First-principles data

Compound	Case	Functional	Mo–ligand bond length (O donor) [Å]	Molybdenum–oxo bond distance [Å]
[MoO<sub>3</sub>(H<sub>2</sub>SiO<sub>4</sub>)]2- in aqueous media	tetrahedral, singlet, ligand bound by 1 O, protonated at O ×2; ligand, in any protonation state: silicate	B3LYP-D4/C-PCM with no outer waters	1.882	1.741